Calculated properties

Ag$_{5}$BiS$_{4}$ (space group Pmmn); r2SCAN meta-GGA; centre of gravity of the occupied S 3p states with respect to the top of the valence band -3.36 eV
RbTlCdCl$_{6}$ (space group P312); r2SCAN+rVV10; centre of gravity of the occupied Cd 4d states with respect to the top of the valence band -6.16 eV; per-atom electron population of the occupied Cl(3p) states 5.5; centre of gravity of the occupied Cl 3p states with respect to the top of the valence band -1.02 eV
KNaSnBr$_{6}$ (space group P-31c); r2SCAN+rVV10; centre of gravity of the occupied Br 4p states with respect to the top of the valence band -1.07 eV
Cs$_{2}$Gd$_{2}$SeS$_{3}$ (space group P3m1); r2SCAN+rVV10; centre of gravity of the occupied Se 4p states with respect to the top of the valence band -1.20 eV; per-atom electron population of the occupied S(3p) states 4.9; centre of gravity of the occupied S 3p states with respect to the top of the valence band -1.61 eV
AgPb$_{2}$Cl$_{5}$ (space group C2/c); r2SCAN+rVV10; centre of gravity of the occupied Cl 3p states with respect to the top of the valence band -3.09 eV
GaSb$_{2}$Te$_{2}$Cl$_{4}$ (space group P-1); r2SCAN+rVV10; centre of gravity of the occupied Sb 5p states with respect to the top of the valence band -3.25 eV; per-atom electron population of the occupied Te(5s) states 1.9; centre of gravity of the occupied Te 5s states with respect to the top of the valence band -11.12 eV; per-atom electron population of the occupied Te(5p) states 4.1; centre of gravity of the occupied Te 5p states with respect to the top of the valence band -2.69 eV; per-atom electron population of the occupied Cl(3p) states 5.4
Zn$_{2}$Sn$_{2}$SbAs$_{3}$ (space group C2); r2SCAN+rVV10; centre of gravity of the occupied As 4p states with respect to the top of the valence band -3.07 eV
monoclinic Na1 Pu2 Rb3 Se6 (space group C2/m, no. 12); r2SCAN+rVV10; centre of gravity of the occupied Se 4p states with respect to the top of the valence band -1.40 eV